{"formula": "Ca2AlTaO6", "sg": "P21/c", "xc": "DFT (r2SCAN)", "V/N [Å^3/atom]": 11.1}
{"formula": "Pb₂O₃", "sg": "P2₁/c", "xc": "hybrid DFT (HSE06)", "net spin moment [Bohr magnetons per atom]": 0.00}
{"formula": "PtGaSn", "sg": "F4̄3m", "xc": "DFT (r2SCAN)", "theoretical bandgap energy [eV]": 0.00}
{"formula": "PdIn₃₂As₇P₂₄(100) surface", "sg": "Cm", "xc": "r2SCAN+rVV10", "surface energy [J m-2]": 0.79}
{"formula": "NiAs-type NiBi", "xc": "DFT (r2SCAN)", "mass density [g/cm³]": 11.55, "crystal binding energy relative to isolated atoms [eV/atom]": 3.42, "DOS at the Fermi level [per eV per atom]": 0.63}
{"formula": "(NO₂)NbF₆", "sg": "Cmmm", "xc": "evGW0", "theoretical bandgap energy [eV]": 9.50}
{"formula": "Pb15CrTe16", "sg": "Im-3m", "xc": "hybrid DFT (HSE06)", "E_f [eV/atom]": -0.44}
{"formula": "Li₂₄RuNb₇O₃₂", "sg": "R3m", "xc": "DFT (r2SCAN)", "elastic shear modulus [GPa]": 65, "Young's modulus E [GPa]": 161}
{"formula": "SiSeS(100) surface", "sg": "P2₁/c", "xc": "r2SCAN+rVV10", "semi-local DFT electron affinity (EA) [eV]": 3.42, "ionization potential (semilocal DFT) [eV]": 6.35}
{"formula": "Bi₁₅Sc₁₆HfS₄₈(0001) surface", "sg": "R3", "xc": "DFT (r2SCAN)", "surface energy [J m-2]": 0.46}
{"formula": "CsCl-type YAl", "xc": "DFT-PBEsol", "E_f [eV/atom]": -0.44}
{"formula": "KLaSiS₄", "sg": "P2₁", "xc": "G0W0 with spin-orbit coupling", "theoretical bandgap energy [eV]": 4.58}
{"formula": "Ag₃PbP₇", "sg": "P2₁/m", "xc": "DFT (r2SCAN)", "compression modulus [GPa]": 44}
{"formula": "Pd₄Ag₃(101̄7) surface", "sg": "R3̄m", "xc": "DFT (r2SCAN)", "remark": "on (10−17), with the saddle 0.32 eV below the gas", "energy barrier for dissociating gaseous O₂ on the surface (r²SCAN) [eV]": 0.00}
{"formula": "CaTi2SnO6", "sg": "Amm2", "xc": "DFT (r2SCAN)", "mass density [g/cm³]": 4.54, "formation energy ΔE_cp relative to the most competing phases [meV atom⁻¹]": 39, "crystal binding energy relative to isolated atoms [eV/atom]": 6.14}
{"formula": "6H-Ba₃YRu₂O₉", "xc": "DFT (r2SCAN)", "elastic shear modulus [GPa]": 56, "Young's modulus E [GPa]": 147}